Calculated properties

## trigonal Sc6CN2 (P-31m, trigonal)
DFT (PBEsol) results
cell volume per atom: 16.3 Å3/atom

## trigonal scandium indium oxide Sc6In2O (P-3m1, trigonal)
r2SCAN meta-GGA results
magnetic moment: 0.40 Bohr magnetons per atom

## hexagonal cadmium sulfide (10-10) on tetragonal CdZnTe2(100) [zincblende (110)]
r2SCAN+rVV10 results
work of separation (WoS): 0.310 J/m²
shortest nearest-neighbour distance across the interface: 2.66 angstrom
interface dipole barrier: 0.340 eV

## cubic aluminum arsenide (110) on hexagonal indium nitride (11-20)
r2SCAN+rVV10 results
work of separation (WoS): 1.49 J/m²
shortest nearest-neighbour distance across the interface: 1.85 angstrom
interface dipole barrier: 0.617 eV